Simulation summary

| crystal | system | functional | sum of Al atomic spin populations [electrons] | sum of N atomic spin populations [electrons] | sum of S atomic spin populations [electrons] | sum of Zr atomic spin populations [electrons] |
|---|---|---|---|---|---|---|
| wurtzite AlN | pair made of S substituting for N and Zr substituting for Al, q = 0, S = 1, approx. C3v | PBEsol on HSE06 geometries | 0.49 | 0.43 | 0.15 | 0.93 |